Q: What does HSE06 on r²SCAN geometries give for an O atom (bonded to 2 In and 1 Ga at 1.83 to 2.13 Å) (the lower in coupling of 2 such) in InGaZnO4 (amorphous, low density, 5.24 g/cm³) (undefected host, quenched structure no. 1) (remark: such values missed their lab check; a learned potential made the glass)?
A: The quadrupole coupling C_Q of ¹⁷O is 4.48 MHz.